[DFT (PBEsol)] CaSrTi₂O₆ [P4/mmm]: cell length a = 5.479 Å, c-axis length = 3.873 Å, mass per unit volume = 4.562 g/cm³, average nearest-neighbour interatomic distance = 2.096 Å
[DFT (PBEsol)] hexagonal La2O3 [P-3m1]: cell length a = 3.906 Å, c-axis length = 6.040 Å, mass per unit volume = 6.779 g/cm³, average nearest-neighbour interatomic distance = 2.419 Å [experimental value: a = 3.938, c = 6.136 Å (P-3m1, 298 K), density 6.51 g/cm³ (approximate)]
[PBE+U] ScV2SbO6 [R3]: cell length a = 5.360 Å, c-axis length = 14.35 Å
[DFT (PBEsol)] MgCd₂S₃ [Pmn2₁]: cell length a = 4.086 Å, b lattice parameter = 12.23 Å, c-axis length = 5.765 Å, mass per unit volume = 3.981 g/cm³, average nearest-neighbour interatomic distance = 2.483 Å